Calculated properties

GGA-PBEsol gives monoclinic Ga₂GeSiY₃ (Cm, #8) a density of states within about 0.2 eV of the Fermi energy of 0.529 states/eV per atom.

GGA-PBEsol gives monoclinic AlGa₂P₃ (Cm, #8) (under biaxial strain of -1% in the (010) plane) a harmonic mean of the directional hole effective masses of 0.321 m₀, an E(ε) − E(0) of 2.423 meV per atom and a direction-averaged in-plane stress σip (positive for tension) of -1.829 GPa.

SCAN+rVV10 predicts that cubic Li₇Rh (Fm3̄m, #225) (sheared by +3.38% between the [001] and [110] axes) has a calculated Eg of 0.00 eV.

r²SCAN+rVV10 predicts that SnSb2Te4 (R-3m) (at 3 GPa) (remark: doubtful: the gap is so narrow that the bands may be crossed or inverted) has a calculated Eg of 0.03 eV.